First-principles data

| compound | symmetry | case | theory | remark | ²⁹Si HFC A_xx (principal value of smallest magnitude) [MHz] | intermediate-magnitude principal value of the ²⁹Si hyperfine tensor [MHz] | ²⁹Si principal hyperfine coupling constant of largest magnitude [MHz] |
|---|---|---|---|---|---|---|---|
| diamond cubic elemental silicon | Fd-3m | complex formed by a substitutional C impurity and a substitutional Zn impurity, charge 0, spin 1, about C3v symmetry, nucleus: Si with 4 Si at 2.35 to 2.37 Å, 2.35 Å from the atom with the most spin, mean of 3 alike | HSE06 hybrid DFT | the isotropic part lacks core polarization | 2.87 | 4.15 | 5.14 |